tetragonal AgZnGaS3 [I-42d]; DFT-HSE06; average volume per atom 21.1 Å³/atom